When Mn4VFeGe2N2 in I422 is calculated with DFT-r2SCAN (remark: doubtful: it includes the strain energy of another functional's geometry), the formation energy is -0.25 eV per atom.

When CdGa4Sb4Se in R3m is calculated with DFT-PBEsol, the formation energy is -0.20 eV per atom.

When Ir3SiO8 in Immm is calculated with TM (remark: doubtful: it includes the strain energy of another functional's geometry), the formation energy is -1.24 eV per atom.

When Pb2Cd2HgSe5 in Cm is calculated with MACE-MPA-0 (machine-learned potential), the formation energy is -0.44 eV per atom.